Simulation summary

Compound  Symmetry  System  Functional  Result
Ni8Zn6Te  P4/mmm  -  r²SCAN  magnetic moment 0.0 μB per atom
(221) Ac3TlO surface  Pm-3m  -  r2SCAN+rVV10  E_surf 0.9 J m-2
MgZrN2  R-3m  -  r2SCANh  computed bandgap 2.1 eV
Tc3N  P-6m2  -  r²SCAN  ρ 10.72 g/cc; decomposition energy ΔEd (compound minus competing phases) -42 meV/atom; cohesive energy per atom 6.09 eV atom⁻¹; total density of states (TDOS) at EF 0.50 per eV per atom
Zn4Be3Si3O13  P-43n  -  r²SCAN  magnetic moment 0.0 μB per atom
HgZnTi5N4  P3m1  -  r²SCAN  shear modulus μ 110 GPa; E 277 GPa
LiBaPd  P4/nmm  (001) surface  r²SCAN  E_surf 0.3 J m-2
magnesium hafnate  R3c  -  r²SCAN  ρ 7.33 g/cc; decomposition energy ΔEd (compound minus competing phases) 32 meV/atom; cohesive energy per atom 6.76 eV atom⁻¹
K4CaUSi4O14  P-4n2  -  HSE  computed min. direct gap 4.24 eV; ρ 3.46 g/cc; decomposition energy ΔEd (compound minus competing phases) -13 meV/atom
K2Tl2V2O7  P-3m1  -  r²SCAN  formation energy from the elements -2.2 eV atom⁻¹
IrSbP  P213  -  r2SCAN+rVV10  formation energy from the elements -0.4 eV atom⁻¹
Rb3TeF  Pm-3m  -  HSE  computed bandgap 3.1 eV